Task: estimate the PBE+D3(BJ) result for TaWS2Se2 (space group P3m1).
Answer: lattice parameter a 3.289 Å and c lattice constant 12.34 Å

Q: What does HSE06@PBE give for ordered Sn0.5Ge0.25Si0.25O2 (space group C2/m)?
A: The computed largest gap near EF is 3.381 eV and the computed highest occupied to lowest unoccupied eigenvalue gap is 3.381 eV.

Task: estimate the DFT (r2SCAN) result for S_P (8-fold site) in Sr3P4 (space group Cc) (1-in-16 replacement).
Answer: total magnetic moment per cell 0.998 μ_B and maximum local spin moment 0.184 μ_B

Measurements on ZrN (Fm-3m) find a work function of 3.9 eV.
Q: What does DFT-LDA give for rock salt ZrN(001) surface (11.5 Å thin film)?
A: The workfunction is 2.74 eV.

Task: estimate the DFT (r2SCAN) result for S_N (site 3 of 5) in ordered W0.8Mo0.2N (space group Amm2) (x_S = 20%).
Answer: N(E) within ~0.4 eV of EF 0.476 states/eV per atom

In experiments on SiO2 (amorphous), the ionisation energy is 9.4 eV.
Q: What does DFT (PBEsol) give for the (10-10) surface of alpha-quartz SiO2 (space group P3121) (15.9 Å film)?
A: The VBM depth below vacuum is 7.49 eV.

Task: estimate the DFT-LDA result for Au2PdIn (space group P4/mmm).
Answer: N(E) within ~0.4 eV of EF 0.391 states/eV per atom

Task: estimate the DFT (PBE) result for VAg3(111) surface (space group Pm-3m) (9.5 Å thin film).
Answer: workfunction 4.34 eV